PET-MAD-S 1.6 (machine-learned potential) run on B₅P₂AsSb₂ (C2, no. 5), (100) facet, film 11.5 angstroms in thickness finished: surface formation energy = 1.96 J/m2
PET-OMat-S (machine-learned potential) run on VAu₃ (P4/nmm, no. 129), (110) facet, film 4.4 angstroms in thickness finished: surface formation energy = 1.02 J/m2
PET-OMat-S (machine-learned potential) run on SrNi₂Si₂N (I4/mmm, no. 139), (100) facet, film 3.8 angstroms in thickness finished: surface formation energy = 1.26 J/m2
SevenNet-l3i5 (machine-learned potential) run on ordered ZnS₀.₅Se₀.₅ (Cm, no. 8), phosphorus atom occupying a sulfur lattice site (site 1 of 3), 1/9 substitution finished: substitution energy E_sub = 1.63 eV
HISS run on SrMg₂As₂ (P3̄m1, no. 164), (101̄1) facet, film 6.8 angstroms in thickness (remark: doubtful: it includes the strain energy of another functional's geometry) finished: surface formation energy = 0.54 J/m2
DFT-PBEsol run on Nb₃Ir (Pm3̄n, no. 223), gallium atom occupying an iridium lattice site, 12.5% Ga-doped finished: density of states within about 0.4 eV of the Fermi energy = 0.792 states/eV per atom
r2SCAN+SOC run on C14 Laves phase CaCd₂, (101̄0) facet, film 10.3 angstroms in thickness finished: surface formation energy = 0.75 J/m2
PET-MAD-S 1.6 (machine-learned potential) run on K2LiAgSe2 (P-4m2) finished: Debye characteristic temperature from elastic data = 223.1 K
DFT-r2SCAN run on D022 TaAl3 (I4/mmm), Li substituting for Al (site 1 of 2), 1 in 27 finished: density of states within about 0.4 eV of the Fermi energy = 0.229 states/eV per atom
DFT-HSE06 run on AuAg14Zn (Amm2), neutral Ag vacancy (site 5 of 7), 32-atom cell, from the pure elements (remark: doubtful: it includes the strain energy of another functional's geometry) finished: energy of formation = 0.72 eV
DFT-HSE06 run on silicon ditelluride, 2D form finished: computed max. energy gap near EF = 2.210 eV, computed energy gap between occupied and unoccupied states = 2.210 eV
PET-OMAD-S (machine-learned potential) run on Hf₅TiN₅ (C2/m, no. 12) finished: GH = 128.0 GPa, VRH Young's modulus = 323.0 GPa, ν (Hill average) = 0.262, polycrystalline P-wave velocity = 5.592 km s⁻¹, transverse sound velocity vt of the polycrystalline aggregate = 3.175 km s⁻¹, Debye characteristic temperature from elastic data = 458.9 K